Calculated properties

As measured, Pt (cubic, Fm-3m) has a density of 21450 kg/m³ (293 K). Within r2SCAN meta-GGA, hexagonal close-packed Pt is found to have a density of 21 g/cm³.

Within r2SCAN meta-GGA, tetragonal Ba2Ge4PdZn3 in P-4m2 is found to have an interband ε2 (3 eV) of 12 and an interband ε2 (5 eV) of 7.5.

Within r2SCAN+rVV10, triclinic Ag2Br8CsRe in P-1 is found to have a magnetic moment of 0.23 μB per atom.

Within r2SCAN meta-GGA, tetragonal BaGa4Pd4 in I4/m is found to have a quadrupole coupling size (Pd) of 58.1 MHz, a highest NQR line (Pd) of 17.3 MHz, a field gradient Vzz (Ga) of 10.6 ×10²¹ V/m², a field gradient's asymmetry (Ga) of 0.37, a quadrupole coupling size (Ga) of 43.8 MHz and a highest NQR line (Ga) of 22.4 MHz.

Within r2SCAN meta-GGA, triclinic CuF8HgNa2 in P-1 is found to have an electron density of states mass of 10 m_e, an effective density of conduction states at 300 K of 8e+20 per cm³, a distance to the next conduction band of its spin of 0.12 eV, a distance to the conduction bottom of the other spin of 0.20 eV, a hole mass of 28 m_e and a hole density of states mass of 15 m_e.

Within r2SCAN meta-GGA, tetragonal BaIn6Rh in P4/mmm is found to have a resistivity times mean free path along worst axis of 31.7 ×10⁻¹⁶ Ω m².

PuNi3-type Ir3Nd was studied in r2SCAN meta-GGA, where its resistivity times mean free path along worst axis equals 16.5 ×10⁻¹⁶ Ω m².

orthorhombic NbPd5Zr6 in Immm was studied in r2SCAN meta-GGA, where its plasma frequency equals 3.73 eV, its rms Fermi velocity equals 3.20 ×10⁵ m/s, its resistivity times mean free path equals 12.0 ×10⁻¹⁶ Ω m², its lowest plasma frequency equals 3.42 eV, its highest plasma frequency equals 3.93 eV and its resistivity times mean free path along best axis equals 10.6 ×10⁻¹⁶ Ω m².

orthorhombic Ge5La12Sn in Immm was studied in r2SCAN meta-GGA, where its magnetic moment equals 0.00 μB per atom.

Within r2SCAN meta-GGA, Y5Ir3 in P4/ncc (remark: metallic, and in good metals electrons carry most of the heat) is found to have a bulk over shear modulus of 2.94, a longitudinal sound speed of 3.80 km/s, a transverse sound speed of 1.84 km/s, a mean sound speed of 2.06 km/s, a Debye temperature of 214 K and a minimum lattice thermal conductivity of 0.50 W/(m K).

Within r2SCAN meta-GGA, orthorhombic Si3V3W2 in Ibam is found to have a mean interband ε2 from 800 to 2500 nm of 50.

Within r2SCAN meta-GGA, tetragonal AlGa3Pt4Y2 in P-4m2 is found to have a volume of 18.2 Å³ per atom.

cubic CrNbRuTa in F-43m was studied in r2SCAN meta-GGA, where its bulk modulus equals 249 GPa.

Within r2SCAN meta-GGA, tetragonal Ba4InMg3 in P4/mmm is found to have a resistivity times mean free path along worst axis of 33.4 ×10⁻¹⁶ Ω m².

Within r2SCAN meta-GGA, YNiAuSi2 in I-4m2 is found to have an absorption of a small sphere in water (400 to 700 nm) of 15 μm²/μm³ and an absorption of a small sphere in water (700 to 1350 nm) of 7.9 μm²/μm³.

tetragonal Sn in I4/m was studied in r2SCAN meta-GGA, where its absorption of a small sphere in water (400 to 700 nm) equals 5.5 μm²/μm³ and its absorption of a small sphere in water (700 to 1350 nm) equals 1.1 μm²/μm³.

Within r2SCAN meta-GGA, orthorhombic Ce3N2O in Immm is found to have an electrons per atom (filled shells, N 2p) of 3.9 and a band centre from the Fermi level (filled shells, N 2p) of -3.11 eV.

rhombohedral C2CdO6Rb2 in R-3m was studied in r2SCAN meta-GGA, where its mean Bader basin volume (Rb) equals 22.9 Å³, its mean Bader basin volume (Cd) equals 14.3 Å³, its mean Bader basin volume (C) equals 3.4 Å³ and its mean Bader basin volume (O) equals 15.0 Å³.

Within r2SCAN+U, rhombohedral Ac2NaO6W in R-3 is found to have an effective density of valence states at 300 K of 1.1e+21 per cm³, a distance to the next valence band of its spin of 2.32 eV and a distance to the valence top of the other spin of 2.35 eV.

Within HSE06 hybrid DFT, trigonal BaCoF6Sr in P-31c is found to have a calculated least direct gap of 5.25 eV.

Within r2SCAN+rVV10, Na2PuZr2Te6 in C2/m is found to have a states at the Fermi level of 0.43 per eV per atom.

Within r2SCAN+rVV10, monoclinic Po3U in P2_1/m is found to have an electrons per atom (filled shells, U 6d) of 2.5, a band centre from the valence band top (filled shells, U 6d) of -2.77 eV, an electrons per atom (filled shells, U 5f) of 2.9, a band centre from the valence band top (filled shells, U 5f) of -0.64 eV, an electrons per atom (filled shells, Po 6p) of 4.1 and a band centre from the valence band top (filled shells, Po 6p) of -2.18 eV.

VNiAs2 in Pnma was studied in r2SCAN meta-GGA, where its mean interband ε2 from 800 to 2500 nm equals 33.

rhombohedral Ba2O6RhTe in R-3m was studied in r2SCAN meta-GGA, where its mean Bader charge (Ba) equals 1.63 e, its mean Bader charge (Rh) equals 1.20 e, its mean Bader charge (Te) equals 2.96 e and its mean Bader charge (O) equals -1.24 e.

monoclinic Ag3Ga4Mg2 in C2/m was studied in r2SCAN meta-GGA (remark: elastically unstable), where its elastic constant (C46) equals 10.3 GPa.

GdTaC2 in R-3m was studied in r2SCAN meta-GGA, where its states at the Fermi level per eV per atom of its element (Gd 5d) equals 0.084, its states at the Fermi level per eV per atom of its element (Gd 4f) equals 0.030, its states at the Fermi level per eV per atom of its element (Ta 5d) equals 0.099 and its states at the Fermi level per eV per atom of its element (C 2p) equals 0.18.

monoclinic Br4Cl3Fr8 in C2/m was studied in r2SCAN+rVV10, where its states at the Fermi level per eV per atom of its element (Br 4p) equals 0.007 and its states at the Fermi level per eV per atom of its element (Cl 3p) equals 0.003.

trigonal Pd3PtS6Tl2 in P-3m1 was studied in r2SCAN meta-GGA, where its energy above hull equals 0.0 meV/atom, its cohesive energy equals 3.82 eV/atom, its density equals 6.99 g/cm³ and its formation energy with spin-orbit coupling equals -0.474 eV/atom.

triclinic MgO10P2Sb2 in P1 was studied in r2SCAN+SOC, where its valence spin splitting equals 5 meV, its conduction spin splitting equals 0.00 meV and its conduction spin splitting coefficient α equals 0.10 eV Å.

CrRh3Ga2 in Cmmm was studied in r2SCAN meta-GGA, where its volume equals 13.6 Å³ per atom.

Within r2SCAN meta-GGA, Sc6PtP2S3 in C2/m is found to have a nearest neighbours (Sc–S) of 2.60 Å, a nearest neighbours (Sc–P) of 2.61 Å and a nearest neighbours (Sc–Pt) of 2.65 Å.

Within r2SCAN meta-GGA, Ca2ScVO6 in P21/c is found to have a formation energy of -3.24 eV per atom.